Calculated properties

DFT (r2SCAN) predicts that an O atom (bonded to 1 In, 2 Ga and 1 Zn; 2.53 Å from the defect) at an O vacancy holding one H (charge -1; as H on metal; the missing O was bonded to 1 In and 2 Ga; nearest metals In at 1.7 Å, Ga at 1.9 Å, Ga at 1.9 Å, Ga at 3.2 Å and Ga at 3.6 Å) in amorphous In-Ga-Zn-O (In:Ga:Zn = 1:4:1) (remark: not checked against measurements; a learned potential made the glass; metals trap two of the electrons, and in HSE06 such forms are almost never as stable as charge +1; without the cell's charged background, about 0.2 eV higher per unit of positive charge; with the core hole its sign may differ) has an initial-state ΔBE(O 1s) vs. the O mean in the defect-free film of 0.02 eV and a defect-induced initial-state shift in the O 1s binding energy of the same atom of -0.32 eV.
DFT (r2SCAN) gives an O atom (bonded to 2 In and 2 Zn; 3.15 Å from the defect) at an O vacancy holding two H (charge +2; as one H on metal and a hydroxyl; the missing O was bonded to 4 In; nearest metals In at 2.1 Å, In at 2.3 Å, In at 2.3 Å, In at 2.7 Å and Zn at 3.7 Å) in amorphous In-Zn oxide (In:Zn = 2:1) (remark: not checked against measurements; a learned potential made the glass; without the cell's charged background, about 0.2 eV higher per unit of positive charge; with the core hole its sign may differ) an initial-state ΔBE(O 1s) vs. the O mean in the defect-free film of 0.61 eV and a defect-induced initial-state shift in the O 1s binding energy of the same atom of -0.02 eV.
DFT (r2SCAN) predicts that an O atom (bonded to 2 Ga and 1 Zn; 2.63 Å from the defect) (the higher in shift of 2 such) at an O vacancy with one H 3.7 Å away (charge -1; as H on metal; the missing O was bonded to 2 Ga and 1 Zn; the metals nearest to the vacant site are Zn at 1.4 Å, In at 1.9 Å, Zn at 2.3 Å, Ga at 3.0 Å and Zn at 3.3 Å) in amorphous In-Ga-Zn-O (In:Ga:Zn = 1:1:2) (remark: not checked against measurements; a learned potential made the glass; metals trap two of the electrons, and in HSE06 such forms are almost never as stable as charge +1; without the cell's charged background, about 0.2 eV higher per unit of positive charge; with the core hole its sign may differ) has an initial-state ΔBE(O 1s) vs. the O mean in the defect-free film of 0.40 eV and a defect-induced initial-state shift in the O 1s binding energy of the same atom of -0.16 eV.
DFT (r2SCAN) gives an O atom (bonded to 3 In; 2.74 Å from the defect) at an O vacancy (charge +2; the missing O was bonded to 2 In and 2 Ga; nearest metals Ga at 2.0 Å, Ga at 2.1 Å, In at 2.4 Å, In at 2.5 Å and Ga at 3.2 Å) in amorphous In-Ga oxide (In:Ga = 1:1) (remark: not checked against measurements; a learned potential made the glass; without the cell's charged background, about 0.2 eV higher per unit of positive charge; with the core hole its sign may differ) an initial-state ΔBE(O 1s) vs. the O mean in the defect-free film of 0.12 eV and a defect-induced initial-state shift in the O 1s binding energy of the same atom of 0.32 eV.
DFT (r2SCAN) predicts that an O atom (bonded to 1 In, 1 Ga and 1 Zn; 2.86 Å from the defect) at an O vacancy holding one H (charge -1; as H on metal; the missing O was bonded to 2 In, 1 Ga and 1 Zn; nearest metals In at 2.1 Å, Zn at 2.1 Å, Ga at 2.3 Å, In at 2.9 Å and Ga at 3.4 Å) in amorphous In-Ga-Zn-O (In:Ga:Zn = 2:3:1) (remark: not checked against measurements; a learned potential made the glass; it may ionize in a larger cell; metals trap two of the electrons, and in HSE06 such forms are almost never as stable as charge +1; without the cell's charged background, about 0.2 eV higher per unit of positive charge; with the core hole its sign may differ) has an initial-state ΔBE(O 1s) vs. the O mean in the defect-free film of -0.03 eV and a defect-induced initial-state shift in the O 1s binding energy of the same atom of 0.39 eV.
DFT (r2SCAN) gives an O atom (neighbours Zn at 1.94 Å (which has 4 O), Zn at 1.95 Å (5 O), In at 2.08 Å (6 O), In at 2.45 Å (6 O)) in amorphous In-Ga-Zn-O (In:Ga:Zn = 3:1:1) (no defects, quench #6) (remark: not checked against measurements; a learned potential made the glass) an initial-state ΔBE(O 1s) vs. the O mean in the defect-free film of -0.30 eV.
DFT (r2SCAN) gives an O atom (bonded to 2 Ga and 1 Zn; 4.00 Å from the defect) at interstitial H (charge -1; as a hydroxyl; nearest metals Zn at 2.3 Å, Zn at 2.4 Å, Ga at 2.6 Å, Zn at 2.9 Å and Ga at 2.9 Å) in a-Ga-Zn-O (cation ratio Ga:Zn = 1:1) (remark: not checked against measurements; a learned potential made the glass; metals trap two of the electrons; includes a lasting rearrangement of the glass; without the cell's charged background, about 0.2 eV higher per unit of positive charge; with the core hole its sign may differ) an initial-state ΔBE(O 1s) vs. the O mean in the defect-free film of -0.28 eV and a defect-induced initial-state shift in the O 1s binding energy of the same atom of 0.05 eV.
DFT (r2SCAN) predicts that an O atom (bonded to 2 Ga and 2 Zn; 3.49 Å from the defect) at an O vacancy holding two H (charge +2; as one H on metal and a hydroxyl; the missing O was bonded to 2 Ga and 2 Zn; nearest metals Ga at 1.7 Å, Ga at 2.3 Å, Zn at 2.4 Å, Zn at 2.5 Å and Ga at 3.5 Å) in a-Ga-Zn-O (cation ratio Ga:Zn = 2:1) (remark: not checked against measurements; a learned potential made the glass; without the cell's charged background, about 0.2 eV higher per unit of positive charge; with the core hole its sign may differ) has an initial-state ΔBE(O 1s) vs. the O mean in the defect-free film of 0.12 eV and a defect-induced initial-state shift in the O 1s binding energy of the same atom of 0.21 eV.